According to r2SCAN+rVV10, BaCdPF [P4/nmm] has an atomic volume of 22.1 Å^3/atom.

At the r2SCAN+rVV10 level, Ba$_6$AgO$_2$ [C2/c] shows an elongation of the Wulff polyhedron of 1.11, a flatness of the crystal's equilibrium form of 1.03, a Wulff area ratio A$_{hkl}$/A$_{total}$ for the dominant form of 17 %, a mean surface energy of the equilibrium morphology of 0.389 J m-2, a 5 nm particle formation energy of -1.120 eV atom⁻¹ and a Wulff crystal sphericity of 0.95.

According to DFT-r2SCAN, the Zr$_2$RuAl$_3$ (10-10) surface [P6$_3$/mmc] has a γ$_{surf}$ of 1.74 J m-2.

At the derived from a search for surface states (r2SCAN) level, tetragonal zircon BiVO$_4$ shows a fraction of the bulk semilocal band gap retained at the surface of 96 %.

At the DFT-r2SCAN level, the Nd$_5$Pd$_2$Bi (102) surface [I4/mcm] shows an electron work function of 3.03 eV.

At the r2SCAN+U level, FeTiTaO$_6$ [P4$_2$nm] shows a ρ$_{calc}$ of 6.44 g/cm3 and an E$_{hull}$ (compound itself excluded from the hull) of 15 meV per atom.

At the DFT-r2SCAN level, the CaBeO$_2$ (02-21) surface [P3$_1$21] shows a γ$_{surf}$ of 1.42 J m-2.

According to DD-r2SCANH with spin-orbit coupling, Ba$_5$Sc$_6$O$_{14}$ [Cmc2$_1$] has a DD-r²SCANH direct–fundamental gap difference E$_g$,dir − E$_g$ of 0.01 eV.

At the DFT-r2SCAN level, Ag$_{16}$Hg$_8$NiSi$_7$O$_{32}$ [P1] shows a total magnetic moment per atom of 0.00 Bohr magnetons per atom.

According to DFT-r2SCAN, the (131) surface of PaZrCo [Fddd] (no spin) has a γ$_{surf}$ of 1.81 J m-2.

According to DFT-r2SCAN, Hf$_4$BN$_3$ [Cmcm] has an atomic volume of 11.9 Å^3/atom.

At the DFT-r2SCAN level, the Sr$_8$Al$_{12}$O$_{24}$TeSe (211) surface [P-43m] shows a γ$_{surf}$ of 1.32 J m-2.

According to RPA on RPBE's orbitals, for r2SCAN's lowest face, rhombohedral BiAlO$_3$ [R3c] has a RPA surface energy of 0.87 J m-2.

At the DFT-r2SCAN level, the LiTi$_4$O$_8$ (010) surface [Cm] shows a γ$_{surf}$ of 0.81 J m-2.

According to DFT-r2SCAN, LaCu$_3$Ni$_4$O$_{12}$ [Im-3] has a largest atom-resolved magnetic moment of 0.93 μB, a magnetization of 0.25 T, an absolute DOS spin polarization at E$_F$ of 100 % and an energy of the lowest non-ferromagnetic order relative to the ferromagnetic state of 19 meV per magnetic atom.

At the an optimally tuned hybrid (PBE-based, with a spin-orbit correction) level, Zn$_3$P$_2$S$_8$ [I-4m2] shows a calculated direct–fundamental bandgap difference (optimally tuned hybrid functional) of 0.07 eV.

According to DFT-r2SCAN, the boron interstitial in AlGe [P-1] (remark: with the framework broken) has an interstitial boron binding energy of -2.58 eV.

According to DFT-r2SCAN, Ag$_2$BeSiSe$_4$ [Pc] has an atomic volume of 22.5 Å^3/atom.

At the DFT-r2SCAN level, BiCd$_2$O$_2$(AsO$_4$) [Cmc2$_1$] shows a position of the hole polaron level relative to the valence band edge of 1.00 eV and a STH binding energy of 0.387 eV.

According to a hydrogen-like model (on r2SCAN's band mass), the hydrogen interstitial in stannite Cu$_2$HgSnSe$_4$ (remark: a hydrogen-like estimate) has a donor level below the CBM of 0.01 eV and a trap depth of the deepest defect level, relative to the nearest band edge of 0.01 eV.

At the DFT-r2SCAN level, Ta$_5$GaGe$_2$ [I4/mcm] shows a total magnetic moment per atom of 0.00 Bohr magnetons per atom.

According to DFT-HSE06, Ag$_2$SeO$_4$ [Fddd] has a calculated electronic band gap of 2.19 eV.

At the r2SCAN+rVV10 level, SrWN$_3$ [P1] shows a rigidity modulus of 62 GPa and an elastic modulus (E) of 157 GPa.

According to the study of a defect (r2SCAN, against HSE06's band edges), the nitrogen interstitial in Ag$_2$ZnIn$_2$S$_5$ [Cm] has a defect formation energy E$_f$ (E$_F$ at midgap, most favorable chemical potentials) of 3.69 eV and an energy to form the interstitial from its elemental reservoir at a mid-gap Fermi level of 2.66 eV.

According to RPBE, the (010) surface of K3Tl3Bi2 [Cmcm] (remark: relaxed again to a c axis 7% longer than its try's) has a ΔE_H (RPBE) of 0.34 eV.

According to r2SCAN+rVV10, BaGeSi3O9 [P-6c2] has a conduction-band effective mass of 0.54 m₀.

According to DFT-HSE06, GaAlS$_3$ [Cc] has a calculated smallest direct gap of 3.34 eV, a calculated band gap with SOC of 3.34 eV, a ρ$_{calc}$ of 2.88 g/cm3 and an E$_{hull}$ (compound itself excluded from the hull) of 22 meV per atom.

According to DFT-r2SCAN, monoclinic Y$_2$WO$_6$ has an incompressibility of 165 GPa.

At the DFT-r2SCAN level, Sr$_3$Ga$_2$N$_4$ [Pnna] shows a ρ$_{calc}$ of 5.24 g/cm3, an E$_{hull}$ (compound itself excluded from the hull) of -9 meV per atom and a cohesive energy E$_c$ of 4.15 eV atom⁻¹. Experimentally, it has a density of 5.204 g/cm³ (orthorhombic, X-ray density).

According to DFT-r2SCAN, CrNi$_6$In [P4/mmm] has a rigidity modulus of 81 GPa and an elastic modulus (E) of 212 GPa.

At the r2SCAN+rVV10 level, the AgZnInSe$_3$ (110) surface [I-42d] shows an ionization potential of 5.79 eV.

According to DFT-r2SCAN, ordered Hf$_{0.75}$Ti$_{0.25}$O$_2$ [P-1] has an elongation of the Wulff polyhedron of 1.04, a flatness of the crystal's equilibrium form of 1.087, a Wulff area ratio A$_{hkl}$/A$_{total}$ for the dominant form of 26 %, a mean surface energy of the equilibrium morphology of 1.26 J m-2, a 5 nm particle formation energy of -3.538 eV atom⁻¹ and a Wulff crystal sphericity of 0.90.